First-principles data

| formula | system | functional | remark | result |
|---|---|---|---|---|
| a free-standing (100) film of 6 cation layers cut from polar orthorhombic (Pca21) Hf0.5Zr0.5O2 | polar axis c, Hf and Zr in alternate planes, 1×2 cell, bare, doped with 2 Sc for Hf and 1 O vacancy per 51 Å² cell, dopants in the second cation layer at the face with the lower vacuum level before doping | r²SCAN on r²SCAN+rVV10 geometries | not checked against measurements; the doped film is only metastable | Sc doping energy relative to bixbyite Sc2O3 as reactant and monoclinic HfO2 as product 0.500 eV per Sc; doping-induced shift in the vacuum-level offset (high-E_vac side minus low-E_vac side, as assigned before doping) 0.21 eV |
| β-Ga2O3 film (C2/m phase, (100) orientation, free-standing, 6 cation layers) | indexed on a 12.2 × 3.0 × 5.8 Å cell, 2×1 cell, bare, doped with 1 Sc for Ga per 35 Å² cell, dopants in the outermost cation layer | r²SCAN on r²SCAN+rVV10 geometries | not checked against measurements | solution energy (taking up bixbyite Sc2O3 and giving off β-Ga2O3) 0.113 eV per Sc; change in vacuum-level discontinuity on dopant incorporation (surface near the dopants minus remote surface) -0.31 eV |